Calculated properties

| Crystal | Space group | Functional | Remark | Result |
|---|---|---|---|---|
| MnAu2Ag6 | P-1 | PBEsol | without LO-TO splitting | ω_max(Γ) 180 cm-1 |
| trigonal K₅NaP₂ | P3m1 | PET-OMat-S (machine-learned potential) | - | lowest optical phonon frequency at Γ (imaginary shown as negative) 39.55 cm-1 |
| Mo3WSe8 | P-6m2 | r2SCAN+D3(BJ) | - | E_form -0.71 eV per atom |
| cubic NbKSe₃ | Pm3̄m | PBEsol | - | calculated energy band gap 0.00 eV |